## monoclinic HfO2 [P21/c], S on O's site next to interstitial O
r²SCAN results
remark: S_O–O_i(+4) has rearranged away from the named sites
metastable E(5+/4+) - E_VBM: -0.67 eV
metastable E(4+/3+) - E_VBM: 1.03 eV

## baddeleyite (ZrO2), (V(Zr)–Hf(Zr)) defect complex
r²SCAN results
remark: the host may rearrange around Hf_Zr–v_Zr(-1); Hf_Zr–v_Zr can rearrange into a lower defect
metastable E(−/2−) - E_VBM: 1.36 eV